r2SCAN+U+rVV10 run on CuAl2Si4O12 in C2 finished: density = 3.31 g/cm3
QSGW run on chalcopyrite ZnGeAs2 finished: minimum direct band gap (QSGW) = 1.29 eV [experiment: band gap 1.15 eV (chalcopyrite, at Γ)]
r2SCAN run on TiSi17N24 in Pm, (10-2) facet finished: surface energy = 2.08 J/m²
r2SCAN run on WO2F in P4/mmm finished: bulk modulus B = 206 GPa
r2SCAN run on Gd2C in P-3m1, (0001) facet finished: work function φ = 3.47 eV
r2SCAN+rVV10 run on La2InGe2 in P4/mbm, (310) surface finished: surface energy = 1.03 J/m²
r2SCAN run on Co3CuAl4 in Im-3m finished: theoretical electronic band gap = 0.00 eV
r2SCAN, at 300 K with vibrations run on LaLuTiO5 in Pnma finished: r2SCAN volume at 300 K including vibrational effects = 14.23 Å^3/atom
r2SCAN run on Zr5Te4 in I4/m, (110) facet finished: work function φ = 3.57 eV
r2SCAN run on Fe2Co in I4/mmm finished: root-mean-square band velocity at E_F = 8.35 10⁵ m/s, plasma energy along the a direction = 6.80 eV, plasma frequency along the b axis = 6.80 eV, ħω_p,c = 6.66 eV
r2SCAN run on CoNiGa3 in P3m1, interstitial H finished: binding energy (BE) of one additional H atom = -0.34 eV, partial atomic volume of a single added H atom = 2.6 Å^3, change in total magnetization of the cell upon insertion of one H atom = 0.00 Bohr magnetons
r2SCAN run on Cd3(BO3)2 in Pnnm, neutral O vacancy, O-rich finished: energy of formation = 4.46 eV